Computed values

| crystal | symmetry | theory | remark | average high-frequency dielectric constant | directionally averaged long-wavelength refractive index |
|---|---|---|---|---|---|
| Ag2UO4 | No. 139 | DFT-PBEsol | doubtful | 6.547 | 2.559 |